Calculated properties

Task: estimate the PET-OMat-S (machine-learned potential) result for ordered Sr₀.₅Ca₀.₅Mg₂Cu₂ (P1̄).
Answer: volume 22 Å³/atom

Task: estimate the HSE06 result for Rb2SrSn2Te4 (C2/m).
Answer: calculated band gap 1.0 eV

Q: What does PBEsol+DMFT give for Re₃VS₄Te₄ (R3m)?
A: The calculated band gap is 0.0 eV.

Task: estimate the r2SCAN result for RbAgSiCl6 (P312) (at 4 GPa).
Answer: calculated smallest direct gap 3.193 eV

Task: estimate the HSE06+D3(BJ) result for Ti₃S₄Te₂ (P3m1) (remark: doubtful: it includes the strain energy of another functional's geometry).
Answer: formation energy -1.3 eV/atom

Q: What does PET-OMat-S (machine-learned potential) give for antiperovskite Y₃TlC (Pm3̄m)?
A: The longitudinal speed of sound in a polycrystal is 4.886 km/s, the transverse speed of sound in a polycrystal is 3.079 km/s and the elastic Debye temperature is 350.6 K.

Task: estimate the PBEsol result for Al₂Nb₂C₃ (C2/m).
Answer: formation energy 0.0 eV/atom

Task: estimate the LDA result for CaO₂ (I4/mmm) (P = 4 GPa).
Answer: volume 11 Å³/atom

Task: estimate the HSE06 result for Ge₂Te₅ (C2/m).
Answer: volume 33 Å³/atom

Q: What does MACE-MPA-0 (machine-learned potential) give for RuRhNi₂Cu₈ (I4/mmm)?
A: The formation energy is 0.1 eV/atom.

Task: estimate the optPBE-vdW result for MoCo4Al5 (P4/mmm) (+2.4% biaxial strain in the (001) plane, other dimensions held).
Answer: density of states within about 0.2 eV of the Fermi level 0.745 states/eV per atom, energy relative to the unstrained cell 16.23 meV/atom and mean in-plane stress, positive in tension 8.412 GPa

Task: estimate the PBEsol result for NaAgBaMnV₂O₈ (P3m1) (remark: doubtful).
Answer: hole mass (harmonic mean over directions) 4.530 m_e

Task: estimate the r2SCAN result for La₃RuGa (Fmmm).
Answer: volume 26 Å³/atom

Q: What does OFR2 give for LaRuN₂ (P3₁21)?
A: The density of states within about 0.4 eV of the Fermi level is 0.619 states/eV per atom.

Task: estimate the r2SCAN+D3(BJ) result for C₅H₁₀N₂Te₂ (C2/c) (P = 4 GPa).
Answer: volume 9 Å³/atom

Task: estimate the rSCAN result for BaCu₂GeS₄ (I4̄2m).
Answer: calculated band gap 1.1 eV
In the lab, BaCu2GeS4 (trigonal) shows a band gap of 2.49 eV (single crystal).